DFT results

| Crystal | Symmetry | Case | Method | Remark | Result |
|---|---|---|---|---|---|
| BaAu2Si | P63/mmc, #194 | - | LDA | - | computed VBM–CBM gap 0.00 eV |
| NpS | Fm-3m | +2.4% biaxial strain in the (001) plane | PBEsol | - | lowest ω_opt(Γ) (< 0 if imaginary) 276.1 cm-1 |
| Ta3Mo5 | Imm2, #44 | +2% (100) biaxial strain | EAM (force field) | - | volume 16.8 Å3/atom |
| T′-phase lanthanum cuprate | - | +1.6% (100) biaxial strain | PBEsol+DMFT | - | computed VBM–CBM gap 0.00 eV |
| Sr2Ca2Cr3O10 | I4/mmm, #139 | - | PBE+U | - | volume 11.9 Å3/atom |
| MnFe2MgN | P4/mmm, #123 | - | LDA | doubtful; without LO-TO splitting | ω_max(Γ) 558 cm-1 |
| LaTi7O12 | Im-3, #204 | with the lattice vectors of LaMn7O12 | HSE06 | - | total magnetic moment per atom 0.35 μ_B/atom |
| V2Co3NiSi6 | R3m, #160 | - | PBEsol | - | formation energy from the elements -0.43 eV/atom |